## bare In0.5Ga0.5As(110), etch step CHF3(g) → CHF2 (on 1 As) + F (on 1 Ga) (CHF3 breaking its C-F bond), 1.46 nm² cell
r²SCAN+rVV10 results
remark: the alloy is an ordered stand-in; charges from the smooth valence density
q_Bader(reacting Ga) at the TS: 0.93 e
q_Bader(reacting C) at the TS: 1.54 e
q_Bader(reacting F) at the TS: -0.70 e